Calculated properties

r2SCAN on r2SCAN+rVV10 geometries predicts that a surface Al atom (bonded to 9 Al, and to Si of the adsorbate; 0.2 Å above the adsorbate-free surface's top heavy atom) beside the adsorbed product of the step SiH3(NiPr2) → SiH3* + NiPr2* on clean (111) surface of aluminum (coverage = 0.91/nm2) (remark: the product may have lower forms) has a ground-state q$_{Bader}$(Al) of 0.63 e and a Bader atomic charge q(Al) in the core-hole final state, hole charge counted of -1.01 e.